Task: estimate the HSE06 hybrid DFT result for Ag3SbSe3 [P21/c].
Answer: calculated lowest direct bandgap 1.92 eV, calculated band gap with SOC 1.76 eV and calculated smallest direct gap including spin–orbit coupling (SOC) 1.89 eV

Q: What does HSE06 hybrid DFT give for C16H16Se2 [P21/c, no. 14]?
A: The calculated lowest direct bandgap is 4.23 eV and the calculated band gap with SOC is 4.22 eV.

Q: What does HSE06 hybrid DFT give for Na3ScAl2Se6 [C2/m, no. 12]?
A: The calculated lowest direct bandgap is 2.74 eV, the calculated band gap with SOC is 2.33 eV and the calculated smallest direct gap including spin–orbit coupling (SOC) is 2.59 eV.

Q: What does HSE06 hybrid DFT give for BaGa4AmO8 [Imm2, no. 44]?
A: The calculated lowest direct bandgap is 0.41 eV.